Calculated properties

1. Nb cluster with 3 atoms on Ru(0001), lowest total energy among the structures sampled, no cluster-surface reaction: DFT (PBEsol) (remark: the same calculation in r2SCAN+rVV10 missed its lab check) binding energy per atom against isolated adatoms (positive if bound) -0.08 eV, energy to detach one atom as an isolated adatom -0.06 eV, energy per atom relative to the bulk metal 0.13 eV
2. RhSi [P2₁/c], r²SCAN geometry, a < b < c setting: HSE06 hybrid DFT (remark: its Fermi surface is small, so slight doping could change this greatly) product ρλ of resistivity and mean free path (constant mean free path, from the conductivity's mean over directions) 162 ×10⁻¹⁶ Ω m²
3. film of Hf₀.₅Zr₀.₅O₂ on SiO₂-covered Si(001), Hf atom (bonded to 6 O at 1.97 to 2.38 Å; 3.5 Å into the amorphous Hf0.5Zr0.5O2 from the SiO2/Hf0.5Zr0.5O2 interface nearest the channel's lower face) in a stack: HSE06 hybrid DFT (remark: one small model of the interface) intrinsic-atomic-orbital (IAO) charge of Hf (ground state) 1.61 e
4. wurtzite GaN, fluorine substitutional on nitrogen, q = 0: r2SCAN meta-GGA (remark: such values missed their lab check, which had only other elements) initial-state Ga 2p binding-energy shift from the perfect crystal (one atom 3.2 Å from the defect's centre) 0.02 eV, initial-state Ga 2p binding-energy shift from the perfect crystal (one atom 3.3 Å from the defect's centre) 0.09 eV